## 180° DW on (010) in o-ZrO2 (Pca21), with the tetragonal pattern kept and the polar layers in register, at +2% biaxial strain across the polar axis
r²SCAN results
remark: not checked against measurements
domain wall energy: 210.8 mJ/m²
polarization change across the domain wall, O staying in its cation tetrahedron: 84.7 μC cm⁻²

## wurtzite aluminum nitride, H replacing N (H_N), charge -1, 1 unpaired electron, H relaxed off the site, like an interstitial beside a vacancy, no free-carrier scattering, 1e20 defects/cm³, averaged over directions
HSE06 (partly with r2SCAN force constants) + T-matrix and Boltzmann transport results
remark: the same calculation in r2SCAN missed its lab check on dopants that give free carriers; the defect's scattering is probably a little low; leaves out scattering by the defect's spin or reorientation; the change in the bonds probably reaches beyond the atoms calculated; from a small supercell, whose images affect the defect strongly; rough, as a distortion around the defect is nearly unstable
lattice thermal conductivity κ_L at 300 K including only the force-constant perturbation of the defect: 105 W/m·K

## gas-phase reaction SiH2(CO) → SiH2 + CO
a collision-limit estimate on r2SCAN-D4//PBE0-D3(BJ) results
remark: not checked against measurements
log10 of an upper bound on the high-pressure rate constant in s⁻¹ at 200 °C: 0.3
log10 of an upper bound on the high-pressure rate constant in s⁻¹ at 300 °C: 3.1
log10 of an upper bound on the high-pressure rate constant in s⁻¹ at 400 °C: 5.1

## amorphous In-Ga oxide (In:Ga = 1:1), In atom (bonded to 6 O; 3.82 Å from the defect) at interstitial H (charge -1; as a hydroxyl; nearest metals Ga at 2.4 Å, Ga at 2.4 Å, Ga at 2.6 Å, In at 2.9 Å and In at 3.1 Å)
r²SCAN results
remark: not checked against measurements; a learned potential made the glass; it may ionize in a larger cell; metals trap two of the electrons, and in HSE06 such forms are almost never as stable as charge +1; includes a lasting rearrangement of the glass; without the cell's charged background, about 0.2 eV higher per unit of positive charge; with the core hole its sign may differ
In 1s XPS binding energy shift (initial-state approximation) referenced to the mean of all In sites in the defect-free film: 0.30 eV
initial-state chemical shift of the In 1s XPS binding energy from the same atom's defect-free value: 0.04 eV

## rhodium [Fm-3m, no. 225], substrate-free layer, 0.66 nm thick, parallel to the (111) plane, 3 atomic layers, with 8 F atoms/nm² adsorbed in an ordered layer on the top face, 300 K, current along [1-21]
RPBE on rescaled r2SCAN geometries results
remark: not checked against measurements
ballistic electrical conductance per unit width with a rigid -0.2 eV shift of the Fermi level: 13.9 G₀/nm
ballistic electrical conductance per unit width with a rigid -0.1 eV shift of the Fermi level: 14.7 G₀/nm
ballistic electrical conductance per unit width with a rigid +0.1 eV shift of the Fermi level: 13.2 G₀/nm
ballistic electrical conductance per unit width with a rigid +0.2 eV shift of the Fermi level: 13.3 G₀/nm

## Gd,Ta-codoped polar orthorhombic HfO2 (Pca2₁) with 6.25% Gd and 6.25% Ta on the cation sites, stress-free, one quasi-random Hf28Gd2Ta2O64 cell, single domain, axis 1 the long one and 3 along the polarization as counted from fluorite
PBEsol results
remark: not checked against measurements
elastic constant C11: 375 GPa
elastic constant C22: 389 GPa
elastic constant C33: 376 GPa
elastic constant C23: 130 GPa
elastic constant C13: 116 GPa
elastic constant C12: 149 GPa

## amorphous gallium zinc oxide with an atomic Ga:Zn ratio of 2:1, O atom (bonded to 2 Ga and 1 Zn; 2.90 Å from the defect) at an O vacancy (charge 0; the missing O was bonded to 3 Ga; nearest metals Ga at 1.4 Å, Ga at 1.6 Å, Ga at 2.3 Å, Zn at 3.2 Å and Ga at 3.3 Å)
LAK on r2SCAN geometries results
remark: such values missed their lab check; a learned potential made the glass
electric quadrupole coupling constant C_Q of the O-17 nucleus: 5.43 MHz

## the gas-phase dissociation ScHEt2 → ScEt2 + H
r2SCAN-D4//ωB97X-D3(BJ) results
remark: not checked against measurements
dissociation energy at 0 K: 3.20 eV